{"compound": "rhombohedral Cs1 S2 Tm1", "space_group": "R-3m, #166", "method": "r2SCAN+rVV10", "mean Cs Bader volume [Å³]": 34.0, "mean Tm Bader volume [Å³]": 14.6, "mean S Bader volume [Å³]": 31.0}
{"compound": "Sc6Pt2In", "space_group": "Immm", "method": "DFT (r2SCAN)", "mean Sc Bader volume [Å³]": 15.1, "mean Pt Bader volume [Å³]": 32.6, "mean In Bader volume [Å³]": 40.6}
{"compound": "tetragonal B12 La1 Sc1", "space_group": "P4/mmm, #123", "method": "DFT (r2SCAN)", "mean La Bader volume [Å³]": 19.4, "mean Sc Bader volume [Å³]": 12.7, "mean B Bader volume [Å³]": 8.9}
{"compound": "Tm3Cu4Sn4", "space_group": "C2/m", "method": "DFT (r2SCAN)", "mean Tm Bader volume [Å³]": 16.5, "mean Cu Bader volume [Å³]": 16.0, "mean Sn Bader volume [Å³]": 26.4}
{"compound": "cubic O3 Tl1 U1", "space_group": "Pm-3m, #221", "method": "r2SCAN+U", "mean Tl Bader volume [Å³]": 25.0, "mean U Bader volume [Å³]": 15.1, "mean O Bader volume [Å³]": 13.7}
{"compound": "orthorhombic La4 Ru1 Sn3", "space_group": "Pmm2, #25", "method": "DFT (r2SCAN)", "mean La Bader volume [Å³]": 26.1, "mean Ru Bader volume [Å³]": 27.4, "mean Sn Bader volume [Å³]": 36.8}
{"compound": "PrPdCd", "space_group": "P-62m", "method": "DFT (r2SCAN)", "mean Pr Bader volume [Å³]": 21.7, "mean Pd Bader volume [Å³]": 25.0, "mean Cd Bader volume [Å³]": 23.1}
{"compound": "orthorhombic Cd1 O9 P2 V2", "space_group": "Pnma, #62", "method": "r2SCAN+U", "mean Cd Bader volume [Å³]": 15.0, "mean V Bader volume [Å³]": 8.2, "mean P Bader volume [Å³]": 2.8, "mean O Bader volume [Å³]": 14.2}
{"compound": "Sc3MgAu4", "space_group": "R-3m", "method": "DFT (r2SCAN)", "mean Sc Bader volume [Å³]": 10.8, "mean Mg Bader volume [Å³]": 6.2, "mean Au Bader volume [Å³]": 28.3}
{"compound": "orthorhombic Ag2 Cl4 Cs1 Na1", "space_group": "I222, #23", "method": "r2SCAN+rVV10", "mean Cs Bader volume [Å³]": 34.8, "mean Na Bader volume [Å³]": 10.0, "mean Ag Bader volume [Å³]": 23.6, "mean Cl Bader volume [Å³]": 32.7}
{"compound": "tetragonal Cs4 S4 V1", "space_group": "P42/nmc, #137", "method": "r2SCAN+rVV10", "mean Cs Bader volume [Å³]": 39.9, "mean V Bader volume [Å³]": 10.2, "mean S Bader volume [Å³]": 37.9}
{"compound": "rhombohedral Co2 La1 Zn1", "space_group": "R3m, #160", "method": "DFT (r2SCAN)", "mean La Bader volume [Å³]": 24.2, "mean Co Bader volume [Å³]": 16.9, "mean Zn Bader volume [Å³]": 17.6}